First-principles data

Within PBE+D3(BJ), substitutional Si on the Bi site (SiBi) (site 3 of 3) in Bi₃SbSe₂Te₄ [No. 8] (1 in 9) (remark: doubtful: the moment doesn't fit the electron count, so bands are partly filled on this k-mesh) is found to have a net spin moment of the cell of 0.556 μB and a largest spin moment on one atom of 0.065 μB.
A neutral O vacancy (site 2 of 3) in Ba3Zr2O7 [I4/mmm] (24-atom cell) was studied in DFT (LDA) (remark: doubtful), where its net spin moment of the cell equals 0.121 μB and its largest spin moment on one atom equals 0.028 μB.